NaGeBiTe<sub>3</sub> in #156 was studied in DFT (PBEsol), where its formation energy equals -0.36 eV/atom. GeSi<sub>2</sub> (110) in #141 (9.6 Å layer with hydrogen surface passivation) was studied in r²SCAN+rVV10, where its electron affinity equals 3.60 eV.